Calculated properties

Compound & Space group & System & Method & Remark & Result \\
\hline
CaCo2Si2 & I4/mmm & on the lattice of CaAg2Si2 & r2SCAN meta-GGA & - & near-Fermi-level density of states (DOS, window half-width ≈ 0.2 eV) 0.507 states/eV per atom; near-E$_F$ spin polarization -0.55 %; maximum local spin moment 0.868 μ_B; directionally averaged bare plasma frequency 4.458 eV; free-carrier plasma energy in the ab plane 4.873 eV; intraband plasma frequency ω$_p$ (E ∥ c) 3.485 eV \\
MgScCu2 & P63/mmc & on the lattice of MgLaCu2 & DFT (PBEsol) & - & near-Fermi-level density of states (DOS, window half-width ≈ 0.2 eV) 0.864 states/eV per atom \\
TiNiSi$_4$ & P4/mmm, No. 123 & -1.6% biaxial strain in the (100) plane & WC & - & near-Fermi-level density of states (DOS, window half-width ≈ 0.2 eV) 0.359 states/eV per atom \\
YPd2Al3 & P6/mmm & - & r2SCAN meta-GGA & - & near-Fermi-level density of states (DOS, window half-width ≈ 0.2 eV) 0.397 states/eV per atom \\
CaPd$_2$Sn & R$\bar{3}$m, No. 166 & +3% uniaxial strain along [1-100] & LDA (VWN) & - & near-Fermi-level density of states (DOS, window half-width ≈ 0.2 eV) 0.505 states/eV per atom; mean Fermi speed 7.024 10⁵ m/s \\
WMnFeAl & F$\bar{4}$3m, No. 216 & +2% biaxial strain in the (001) plane, other dimensions held & DFT (PBEsol) & - & near-Fermi-level density of states (DOS, window half-width ≈ 0.2 eV) 0.267 states/eV per atom; mean Fermi speed 2.136 10⁵ m/s; strain energy 18.12 meV per atom; average in-plane stress (tensile positive) 11.36 GPa \\
Ra$_2$Cu$_4$AsP$_3$ & Amm2, No. 38 & - & DFT-LDA & - & near-Fermi-level density of states (DOS, window half-width ≈ 0.2 eV) 0.499 states/eV per atom \\
AlB2 & P6/mmm & - & r2SCAN meta-GGA & - & near-Fermi-level density of states (DOS, window half-width ≈ 0.2 eV) 0.116 states/eV per atom \\
Au$_2$AgZn & R$\bar{3}$m, No. 166 & - & DFT (PBEsol) & - & near-Fermi-level density of states (DOS, window half-width ≈ 0.2 eV) 0.288 states/eV per atom; mean Fermi speed 10.82 10⁵ m/s; G$_{VRH}$ 28.05 GPa; Young's modulus E in the Hill approximation 78.96 GPa; c$_{11}$ 180.0 GPa; c$_{12}$ 125.1 GPa \\
TaNb$_3$C$_2$As$_2$ & P3m1, No. 156 & - & DFT (PBEsol) & - & near-Fermi-level density of states (DOS, window half-width ≈ 0.2 eV) 0.357 states/eV per atom; G$_{VRH}$ 132.3 GPa; Young's modulus E in the Hill approximation 332.0 GPa; c$_{11}$ 360.1 GPa; c$_{12}$ 119.1 GPa; c$_{13}$ 179.3 GPa \\
L12 TiCo3 & Pm-3m & -1.5% biaxial strain in the (001) plane & rSCAN & doubtful & near-Fermi-level density of states (DOS, window half-width ≈ 0.2 eV) 0.819 states/eV per atom; mean Fermi speed 2.799 10⁵ m/s; near-E$_F$ spin polarization -91.31 %; maximum local spin moment 1.328 μ_B \\
La$_3$SnO & Pm$\bar{3}$m, No. 221 & +1.6% biaxial strain in the (001) plane & OFR2 & - & near-Fermi-level density of states (DOS, window half-width ≈ 0.2 eV) 0.985 states/eV per atom; strain energy 5.777 meV per atom; average in-plane stress (tensile positive) 2.244 GPa \\